Calculated properties

| formula | symmetry | system | theory | remark | result | experiment |
|---|---|---|---|---|---|---|
| TiRu₂Al₃ | Pm, monoclinic | - | PET-MAD-S 1.6 (machine-learned potential) | - | bulk modulus K 139 GPa | - |
| Ta2GaC | R3m | - | r2SCAN+SOC | - | mean atomic volume 14.1 Å³ per atom | - |
| Pd₈Te | I4/mmm, tetragonal | uniaxial strain ∥ [001]: +2%, transverse dimensions constant | vdW-DF2 | - | electronic DOS in a window of about ±0.2 eV centered on the Fermi energy 1.047 states/eV per atom | - |
| AuAlS₂ | P2/c, monoclinic | - | PET-OMat-S+D3(BJ) (machine-learned potential) | - | lowest zone-center optical phonon frequency (negative if imaginary) 44.44 cm^-1 | - |
| LaZnPO | R-3m | - | MACE-MPA-0+D3(BJ) (machine-learned potential) | - | E_form -2.00 eV atom⁻¹ | - |
| Zr₂Ti₄CuAgN₂ | I4/mmm, tetragonal | - | DFT-PBEsol | - | bulk modulus K 173 GPa | - |
| chalcopyrite ZnSiP₂ | I4̄2d, tetragonal | - | MN15 | - | calculated lowest direct bandgap 3.222 eV | smallest direct gap 2.96 eV (chalcopyrite, 298 K, at Gamma) |
| Ir₅RhSi₄ | C2/m, monoclinic | +3.6% biaxial strain parallel to (001) | DFT-PBEsol | - | mean atomic volume 14.7 Å³ per atom | - |
| LiHg2AlSe4 | I-4 | +1% biaxial strain in the (110) plane | DFT-PBEsol | doubtful | static εr 14.5 | - |
| TaNiCo₂Cu₂ | Imm2, orthorhombic | - | optB88-vdW | - | E_form 0.01 eV atom⁻¹ | - |
| Mo₂C | P3̄1m, trigonal | - | DFT-r2SCAN | - | mean atomic volume 12.4 Å³ per atom | - |
| Ca2HgF6 | Immm | +1.2% biaxial strain in the (001) plane | DFT-r2SCAN | - | calculated lowest direct bandgap 3.733 eV | - |